crystal  space group  case  theory  remark  result  lab value
Ba2Nb2O7  Cmc21  C(O) defect, on the 4a site, fractional coordinates 0, 0.4, 0.28  r2SCAN with HSE06 band edges  further charges may be stable  transition level above valence band (+4/+3) 1.96 eV; transition level below conduction band (+4/+3) 2.29 eV; transition level above valence band (+3/+2) 2.62 eV; transition level below conduction band (+3/+2) 1.63 eV; transition level above valence band (+2/-2) 2.75 eV; transition level below conduction band (+2/-2) 1.51 eV  -
Cs(NH3)NH2  Pnma  O(N) defect, on the 4c site with fractional coordinates (0.49, 0.25, 0.74)  r2SCAN with HSE06 band edges  -  transition level above valence band (+1/-1) 3.20 eV; transition level below conduction band (+1/-1) 0.72 eV  -
wurtzite ZnO  P63mc  Si on Zn's site next to a vacancy of O  HSE06 hybrid DFT  Si_Zn–v_O(+4) may not be converged  transition level above valence band (+4/+2) 1.39 eV; transition level below conduction band (+4/+2) 1.14 eV  -
BaMoO3(SeO3)  P21/c  Cl on O's site, site 4e at 0.49 0.15 0.33  HSE06 hybrid DFT  -  transition level above valence band (+1/-1) 3.05 eV; transition level below conduction band (+1/-1) 1.37 eV  -
corundum (Al2O3)  -  C(O)–C(Al) complex  HSE06 hybrid DFT  C_Al–C_O(+5) may not be converged; the host may rearrange around C_Al–C_O(+4); the host may rearrange around C_Al–C_O(+5); a level of C_Al–C_O may be missing  transition level above valence band (+5/+4) 1.23 eV; transition level below conduction band (+5/+4) 6.88 eV  -
ordered MgSiAs1.5P0.5  C2  Nb(Si) defect  HSE06 hybrid DFT  -  transition level above valence band (+1/0) 0.68 eV; transition level below conduction band (+1/0) 1.15 eV; transition level above valence band (0/-1) 1.62 eV; transition level below conduction band (0/-1) 0.21 eV  -
BaTe  P63/mmc  Te vacancy  r2SCAN+rVV10 with HSE06 band edges  further charges may be stable  transition level above valence band (+2/+1) 0.92 eV; transition level below conduction band (+2/+1) 1.09 eV; transition level above valence band (+1/0) 1.88 eV; transition level below conduction band (+1/0) 0.13 eV  -
CuPt-ordered GaAs0.5P0.5  -  H(i) defect  r2SCAN with HSE06 band edges  -  transition level above valence band (+1/-1) 0.94 eV; transition level below conduction band (+1/-1) 0.92 eV  -
orthorhombic-I ZrO2  -  Cr(Zr) defect  r2SCAN with HSE06 band edges  -  transition level above valence band (+2/+1) 0.97 eV; transition level below conduction band (+2/+1) 4.41 eV; transition level above valence band (+1/0) 1.35 eV; transition level below conduction band (+1/0) 4.03 eV; transition level above valence band (0/-1) 2.14 eV; transition level below conduction band (0/-1) 3.24 eV  -
cubic Zr3N4  -  P(N) defect  r2SCAN with HSE06 band edges  -  transition level above valence band (+2/0) 0.61 eV; transition level below conduction band (+2/0) 0.95 eV  -
RbZn(HSeO3)2Cl  P2/c  V(O) defect, 4g site at (0.03, 0.22, 0.93)  DD-RSH-CAM  further charges may be stable  transition level above valence band (+2/+1) 3.07 eV; transition level below conduction band (+2/+1) 4.98 eV; transition level above valence band (+1/0) 3.55 eV; transition level below conduction band (+1/0) 4.49 eV  -
ordered AgAlSe1.5S0.5  C2  Se(Al) defect  r2SCAN with HSE06 band edges  -  transition level above valence band (-2/-3) 2.38 eV; transition level below conduction band (-2/-3) 0.12 eV  -
Zr3O3N2  Cmcm  C on N's site  HSE06 hybrid DFT  further charges may be stable  transition level above valence band (+3/-1) 1.66 eV; transition level below conduction band (+3/-1) 2.42 eV  -
karrooite (MgTi2O5)  Cmcm  Al(Ti) defect  HSE06 hybrid DFT  -  transition level above valence band (+2/+1) 0.75 eV; transition level below conduction band (+2/+1) 3.74 eV; transition level above valence band (+1/-1) 1.42 eV; transition level below conduction band (+1/-1) 3.06 eV  -
hexagonal diamond Si  -  Al(Si) defect  DD-RSH-CAM  -  transition level above valence band (0/-1) 0.04 eV; transition level below conduction band (0/-1) 0.87 eV  Si (Fd-3m): defect level above the valence band = 0.072 eV (for Al, acceptor); Si (diamond, Fd-3m): defect level above the valence band = 0.067 eV (single crystal, for Al, acceptor)
ordered Hf0.75Zr0.25O2  P-1  Al(Zr) defect  HSE06 hybrid DFT  -  transition level above valence band (+1/-1) 1.02 eV; transition level below conduction band (+1/-1) 4.49 eV  -
chalcopyrite ZnSnP2  I-42d  P vacancy  r2SCAN with HSE06 band edges  -  transition level above valence band (+1/0) 0.50 eV; transition level below conduction band (+1/0) 1.17 eV; transition level above valence band (0/-1) 0.93 eV; transition level below conduction band (0/-1) 0.74 eV  -
rutile SnO2  -  V(O)–V(O) complex  HSE06 hybrid DFT  at or just beyond a band edge in HSE06  transition level above valence band (+2/+1) 2.92 eV; transition level below conduction band (+2/+1) -0.08 eV  -
Ca2Zr3O8  C2/m  N(O) defect, 4i Wyckoff site with reduced coordinates (0.1, 0, 0.41)  HSE06 hybrid DFT  -  transition level above valence band (0/-1) 2.07 eV; transition level below conduction band (0/-1) 3.32 eV  -
Al2Si2O7  C2/c  O(i) defect  HSE06 hybrid DFT  -  transition level above valence band (+1/0) 1.78 eV; transition level below conduction band (+1/0) 5.40 eV; transition level above valence band (0/-1) 3.18 eV; transition level below conduction band (0/-1) 4.01 eV; transition level above valence band (-1/-2) 3.78 eV; transition level below conduction band (-1/-2) 3.41 eV  -
Sr2AlGeP  P21/m  N(Ge) defect  HSE06 hybrid DFT  further charges may be stable  transition level above valence band (+1/-1) 0.59 eV; transition level below conduction band (+1/-1) 0.10 eV  -
MgCd3Te4  Amm2  Te on Cd's site, site 2a at 0 0 0.5  HSE06 hybrid DFT  -  transition level above valence band (+2/+1) 0.28 eV; transition level below conduction band (+2/+1) 1.64 eV; transition level above valence band (+1/0) 0.52 eV; transition level below conduction band (+1/0) 1.39 eV; transition level above valence band (0/-1) 1.52 eV; transition level below conduction band (0/-1) 0.40 eV  -
tetragonal YOF  -  V(O) defect  HSE06 hybrid DFT  further charges may be stable  transition level above valence band (+2/+1) 4.18 eV; transition level below conduction band (+2/+1) 2.46 eV; transition level above valence band (+1/0) 4.60 eV; transition level below conduction band (+1/0) 2.04 eV; transition level above valence band (0/-1) 6.04 eV; transition level below conduction band (0/-1) 0.60 eV  -
Sc2TeO6  P42/mnm  V(Sc) defect  r2SCAN with HSE06 band edges  further charges may be stable  transition level above valence band (+3/+1) 0.10 eV; transition level below conduction band (+3/+1) 4.25 eV; transition level above valence band (+1/-2) 1.05 eV; transition level below conduction band (+1/-2) 3.30 eV; transition level above valence band (-2/-3) 1.43 eV; transition level below conduction band (-2/-3) 2.91 eV  -